RPBE on rescaled r²SCAN geometries run on cubic NiAl (nickel monoaluminide) (#221), suspended (110)-oriented film, 1.82 nm in thickness,, thickness: 9 atomic layers, top-side adsorbate: ordered H at 8.6 atoms/nm², temperature: 300 K, transport direction: [1-10] (remark: not checked against measurements) finished: ballistic electrical conductance per unit transverse length = 16.7 G₀/nm, area-specific ballistic conductance G_bal/A = 0.696 ×10¹⁵ S/m², (G_bal/A)/(G_bal/A)_bulk = 0.698, ratio of electrical conductivity to that of the bulk for a common constant relaxation time = 0.562, ballistic conductance normalized to the clean-film value in the same crystallographic direction = 0.781